At the r²SCAN+rVV10 level, the reaction N-H* + MoCl5 → N-MoCl4* + HCl at a full inhibitor layer of butanoic acid (bound by nPrCOOH + NH2* → C4H7O2* + NH3; 4.3 per nm²) on amorphous Si3N4 surface with 4.3 NH2 nm⁻² and 4.3 NH nm⁻² (1.16 nm² of surface per supercell) (remark: not checked against measurements; from a constrained structure, not a true saddle; its edge-sharing tetrahedra may be unusually reactive; one patch of a glass that a learned potential made; the slab has a lower form) shows a transition-state energy (relative to the separated reactants) of 1.18 eV and a shift of the transition-state energy by the inhibitor (inhibited less uninhibited surface, each at its best site) of 2.18 eV.

At the ωB97M-V//ωB97X-D3(BJ) level, the gas-phase ligand exchange Ti(N(CH3)2)4 + SiH2Cl2 → Ti(N(CH3)2)3Cl + SiH2ClN(CH3)2 shows a Eckart tunneling factor at the highest transition state (100 °C) of 1, a Eckart tunneling factor at the highest transition state (200 °C) of 1, a Eckart tunneling factor at the highest transition state (300 °C) of 1 and a Eckart tunneling factor at the highest transition state (400 °C) of 1.

According to ωB97M-V/SMD//B3LYP-D4 with no outer waters, the [Zn(NH3)3(H2O)3]2+ cation in aqueous media (distorted octahedral singlet complex) has a Wiberg bond order from Zn to ammonia of 0.16 and a Wiberg bond order from Zn to water of 0.08.

According to ωB97X-D3(BJ), gaseous YCl3(NH3) (name: amminetrichloroyttrium) has a zero-point energy of 1.128 eV, a lowest harmonic wavenumber of 65 cm-1 and a highest harmonic wavenumber of 3599 cm-1.

According to PBEsol on rescaled r²SCAN geometries, P trapped at a vacancy of Ni in nickel monosilicide [Pnma] (P coordination: 5 Ni + 3 Si, one Si shifted from Si site to Ni site, includes vacancy creation, P source: PH3 (H2 evolved), reference for removed Ni: pure element) (remark: not checked against measurements) has a solution energy (without zero-point energy) of 2.63 eV and a solution energy (with zero-point energy from r2SCAN) of 2.46 eV.

According to DD-RSH-CAM, nitrogen on the tellurium site in rhombohedral antimony tritelluride [R-3m] (Wyckoff position 6c, coordinated by 3 Sb at an average distance of 3.00 Å) has a distance from the N atom to its nearest neighbour, Sb (charge -1) of 2.12 Å and a displacement of the N atom from the lattice site (charge -1) of 1.04 Å.

At the transition-state theory on optB88-vdW//r²SCAN+rVV10 level, MoCl5 adsorbed on a full inhibitor layer of acetylacetone (enol) (bound by Hacac + OH* → C5H7O2* + H2O; 3.0 per nm²) on hydroxylated ZrO2(-111) in the monoclinic phase, with 4.5 bridging OH/nm² (A = 1.33 nm², P = 10 Pa) (remark: not checked against measurements; the adsorbed precursor is ionized, so this holds only at about one per cell; with estimated vibrations) shows a log10 of the equilibrium fractional coverage by the intact molecule, ignoring reactions (400 °C) of -7.6.

According to HSE06//r²SCAN+rVV10, the reaction O(surface) + 2 HCl(g) → 2 Cl(surface) + H2O(g) on initially clean m-HfO2(001) after O → 2 Cl exchange at 5.7 O/nm² (rearranged structure) (periodic surface cell, 1.05 nm² in area) (remark: not checked against measurements; a rebuilt layer, which a real surface needn't reach) has a mean reaction energy (from zero up to this coverage) of -1.15 eV and a mean reaction energy (from 2.8 per nm² up to this coverage) of -0.65 eV.

According to transition-state theory on rev-vdW-DF2//r²SCAN+rVV10 (no better than guessing on published processes), the initial uptake of tetrakis(tert-butoxo)hafnium with no inhibitor on clean platinum (111) versus OH-terminated amorphous HfO2 (6.7 OH/nm²) (precursor pressure of 10 Pa) (remark: this method missed its lab check on sticking probabilities; first steps on ideal surfaces, not a film's selectivity; one patch of a glass that a learned potential made; this approach missed its lab check on selectivity; uptake on Pt(111) may be too high) has a log10 of the uptake rate on Pt(111) over that on HfO2 (150 °C) of 0.0, a log10 of the uptake rate on Pt(111) over that on HfO2 (250 °C) of 0.0 and a log10 of the uptake rate on Pt(111) over that on HfO2 (350 °C) of 0.3.

At the PBE0-D3(BJ)//ωB97X-D3(BJ) level, the gas-phase electron–CH2FCH2 collision process yielding the C2H3F⁺ fragment ion, a neutral H atom and 2 free electrons (parent molecule: 2-fluoroethyl radical) (remark: not checked against measurements) shows a thermochemical threshold energy at 0 K of 11.51 eV.

At the TASK on r²SCAN+rVV10 geometries level, the short-circuited MoN(0001)/Pca2_1-ZrO2(111)/MoN(0001) heterostructure with each electrode terminated by its N plane (film: 6 cation layers, single domain, electrodes: NiAs-type MoN strained to film, interfaces: abrupt, polarization reference: cubic fluorite) (remark: not checked against measurements; an electrode reconstructed; the film became distorted at an interface) shows an out-of-plane electric field in the film (negative if it opposes the polarization) of -2.3 MV/cm.

According to DD-RSH-CAM, chlorine on the sulfur site in molybdenite (molybdenum(IV) sulfide) [P6_3/mmc] (remark: a charge may not be stable; this method missed its lab check) has a lowest stable charge of -1 e.

According to scalar-relativistic r²SCAN, an isolated neutral Ru–Pd atom pair (in the lowest electronic state located) has an energy of the next electron configuration found above the lowest (0.35 Å apart) of 0.49 eV, an energy of the next electron configuration found above the lowest (0.45 Å apart) of 0.39 eV, an energy of the next electron configuration found above the lowest (0.5 Å apart) of 0.66 eV, an energy of the next electron configuration found above the lowest (0.6 Å apart) of 0.24 eV, an energy of the next electron configuration found above the lowest (0.7 Å apart) of 0.71 eV and an energy of the next electron configuration found above the lowest (0.8 Å apart) of 0.62 eV.

At the HSE06+rVV10 on r²SCAN+rVV10 geometries level, a single Mg adatom on substrate-free graphene with a Stone-Wales defect (remark: the same calculation in r2SCAN+rVV10 missed its lab check) shows a binding energy (at its deepest site, against the free atom, positive if bound) of 0.00 eV, an energy relative to the free atom (at the transition state for passing through) of 5.40 eV, an energy relative to an adatom on the pristine sheet (at its deepest site) of 0.17 eV and an energy relative to an adatom on the pristine sheet (at the transition state for passing through) of 5.57 eV.

At the DFT (r2SCAN) level, a Ga atom (bonded to 4 O; to 5 O without the defect; 2.91 Å from the defect) at interstitial H (charge -1; as a hydroxyl; nearest metals In at 2.4 Å, In at 2.5 Å, Ga at 2.9 Å, Ga at 2.9 Å and In at 3.1 Å) in amorphous In-Ga-Zn-O (In:Ga:Zn = 4:2:3) (remark: such values missed their lab check; a learned potential made the glass; it may ionize in a larger cell; metals trap two of the electrons, and in HSE06 such forms are almost never as stable as charge +1; includes a lasting rearrangement of the glass; the sign means little, as η is near 1) shows a quadrupole coupling C_Q of ⁷¹Ga of 16.5 MHz and a field-gradient asymmetry η of 0.94.

At the RPBE level, silicon substituted for scandium at the coincidence-site-lattice (CSL) interface of Al3Sc(111) and Ti(0001) (A = 0.87 nm² per solute, coincidence lattice of 1:4 surface meshes, azimuthal rotation 0°, Ti strained by -1.6% and -1.6%) (remark: the same calculation in r2SCAN missed its lab check; an idealized interface, with no sites tried inside the Ti; the conductor would break within itself first) shows a Rice-Wang change in the work of separation per solute atom (negative if embrittling) (solute on the Al3Sc fracture surface) of 0.98 eV.

According to RPBE on r²SCAN geometries, V on Al's site at the coherent twin boundary on (111) in aluminium [Fm-3m] (remark: not checked against measurements; the reference site may not be converged; this method finds another magnetic state) has a segregation energy (on the site nearest the fault plane, negative if bound) of -0.007 eV.

At the PBEsol on HSE06 geometries level, a tungsten interstitial in 4H-carborundum (4H structure, spin-1/2 center with net charge +1 and roughly trigonal (C_3v) symmetry) shows a net spin on all the C atoms of 0.33 electrons, a net spin on all the Si atoms of 0.22 electrons and a net spin on all the W atoms of 0.45 electrons.

According to RPBE ΔSCF on r²SCAN+rVV10 geometries, a surface Ti atom (bonded to H and 7 Si, and to C of the adsorbate; 0.1 Å below the adsorbate-free surface's top heavy atom) beside reacted Ta(NtBu)(NEt2)3 (split into C12H29N3Ta (on Si and Ti) and C4H10N (on Si and Ti)) on clean C54 TiSi2(001) surface (at a coverage of 0.64/nm²) (remark: its lab check passed, but had no case like this; the thin slab distorts; the surface is metastable, as it has a lower form; other products may be lower) has a core-level Ti 2p3/2 binding-energy shift (relative to the substrate's own line) of 0.22 eV.

At the r²SCAN+rVV10 level, AlH3(NMe3) adsorbed on α-cristobalite SiO2(101) with 4.9 single silanols per nm² (intact molecule, surface coverage 0.61 nm^-2) shows a net Bader charge on the adsorbate of 0.11 e and a vacuum level shift on adsorption of -0.49 eV.

According to HSE06 on r²SCAN geometries, an O atom (bonded to 1 In, 1 Ga and 1 Zn; 2.78 Å from the defect) at an O vacancy holding one H (charge -1; as H on metal; the missing O was bonded to 1 In, 2 Ga and 1 Zn; nearest metals Ga at 1.8 Å, In at 2.5 Å, Ga at 2.5 Å, Zn at 2.7 Å and Zn at 2.9 Å) in amorphous InGaZnO4 with a low mass density of 5.53 g cm⁻³ (remark: such values missed their lab check; a learned potential made the glass; it may ionize in a larger cell; metals trap two of the electrons, and in HSE06 such forms are almost never as stable as charge +1; includes a lasting rearrangement of the glass) has a quadrupole coupling C_Q of ¹⁷O of 5.21 MHz.

At the RPBE on rescaled r²SCAN geometries level, N trapped at a vacancy of Pd in dipalladium silicide [P-62m] (lowest-energy Pd site, N coordinated to 2 Si) (remark: not checked against measurements) shows a binding energy of interstitial N to the vacancy (positive if they attract, without zero-point energy) of 0.51 eV and a binding energy of interstitial N to the vacancy (positive if they attract, with zero-point energy from r2SCAN) of 0.49 eV.

According to r²SCAN with semicore states, an O atom (bonded to 2 Ga and 1 Zn at 1.87 to 1.90 Å) in amorphous Ga-Zn mixed oxide with a molar Ga-to-Zn ratio of 2:1 (pristine, quenched model 2) (remark: such values missed their lab check; a learned potential made the glass) has a quadrupole coupling C_Q of ¹⁷O of 4.96 MHz.

According to PBE0-D3(BJ)//ωB97X-D3(BJ), gaseous Rh(C4H6)⁻ (singlet, anion of: (butadiene)rhodium) (remark: a ground state's spin is unsure) has an electronic energy of the triplet relative to the singlet of -0.11 eV.

At the transition-state theory on optB88-vdW//r²SCAN+rVV10 level, the reaction MoCl5 → MoCl4* + Cl* at a full inhibitor layer of 1-octanethiol (bound by OctSH + OH* → C8H17S* + H2O; 4.5 per nm²) on a-Al2O3 slab with 7.2 surface OH per nm² (A = 1.11 nm², P = 10 Pa) (remark: not checked against measurements; from a constrained structure, not a true saddle; one patch of a glass that a learned potential made; the slab has a lower form; with estimated vibrations) shows a log10 of the rate constant of the reaction from the adsorbed state in s⁻¹ (400 °C) of -12.5.

At the r²SCAN + SOC level, the barium nickel silicide Ba2NiSi3 [P-62m] (r2SCAN-optimized geometry) shows a product ρλ of resistivity and mean free path (constant mean free path, along a) of 75.9 ×10⁻¹⁶ Ω m², a product ρλ of resistivity and mean free path (constant mean free path, along c) of 13.4 ×10⁻¹⁶ Ω m² and a product ρλ of resistivity and mean free path (constant mean free path, from the conductivity's mean over directions) of 29.7 ×10⁻¹⁶ Ω m².

At the DFT (r2SCAN) level, diffusion of interstitial hydrogen in gallium(III) arsenide (path: the lowest for long-range travel, charge +1) (remark: this method missed its lab check) shows a migration volume (positive if pressure raises the barrier) of -6.3 Å³, a slope of the migration barrier with tensile biaxial strain in the (001) plane (minimum over orientations) of 20 meV/%, a slope of the migration barrier with tensile biaxial strain in the (001) plane (maximum over orientations) of 57 meV/%, a slope of the migration barrier with tensile strain under uniaxial stress along [110] (minimum over orientations) of 7 meV/% and a slope of the migration barrier with tensile strain under uniaxial stress along [110] (maximum over orientations) of 49 meV/%.

According to DFT (r2SCAN), an O atom (of a hydroxyl; neighbours Zn at 1.96 Å (which has 4 O), Zn at 2.28 Å (5 O), In at 2.53 Å (6 O); H at 0.968 Å; 0.97 Å from the defect) at interstitial H (charge -1; as a hydroxyl; nearest metals Zn at 2.5 Å, In at 2.6 Å, Ga at 2.6 Å, Zn at 2.6 Å and Zn at 2.7 Å) in amorphous In-Ga-Zn oxide (In:Ga:Zn = 2:1:2) (remark: not checked against measurements; a learned potential made the glass; it may ionize in a larger cell; metals trap two of the electrons, and in HSE06 such forms are almost never as stable as charge +1; without the cell's charged background, about 0.2 eV higher per unit of positive charge; with the core hole its sign may differ) has an initial-state O 1s binding-energy shift (relative to its element's mean in the defect-free film) of 0.07 eV and an initial-state O 1s binding-energy shift (relative to the same atom without the defect) of 0.30 eV.

According to LAK on r²SCAN geometries, an In atom (bonded to 5 O; 3.38 Å from the defect) at interstitial H (charge +1; as a hydroxyl; nearest metals In at 2.6 Å, Ga at 2.6 Å, In at 2.6 Å, Ga at 2.6 Å and In at 2.9 Å) in amorphous In-Ga-Zn-O (In:Ga:Zn = 2:1:1) (remark: such values missed their lab check, which had only other elements; a learned potential made the glass; includes a lasting rearrangement of the glass) has a quadrupole coupling C_Q of ¹¹⁵In of 198 MHz.

At the DFT (PBEsol) level, anatase TiO2 with 2 In for Ti and 1 Mo for Ti in 8 formula units (lowest arrangement found, stress-free, space group P1, the ideal anatase cell's axes a ≤ b, single domain at 0 K and fixed strain) (remark: the same calculation in r2SCAN+rVV10 missed its lab check; the cell is polar, so this may be a frozen ferroelectric's response) shows a lowest principal static permittivity of 19.6, a middle principal static permittivity of 37.4 and a highest principal static permittivity of 90.0.

According to rev-vdW-DF2, the reaction AlH3(N(CH3)3)* → AlH2(N(CH3)3)* + H* on Co(0001) (remark: this method missed its lab check; it probably has a faster way to split) has an activation barrier from the adsorbed reactant of 0.04 eV and an energy of the transition state relative to the gas-phase reactant of -2.86 eV.

At the r²SCAN+rVV10 level, Y-doped wurtzite GaN with Y on 33.3% of cation sites (zero stress, one Ga32Y16N48 special quasirandom structure (SQS), single-domain) shows a clamped-ion piezoelectric constant e33 of -0.80 C/m², an internal-strain part of the piezoelectric constant e33 of 2.68 C/m² and a clamped-ion elastic constant C33 of 335 GPa.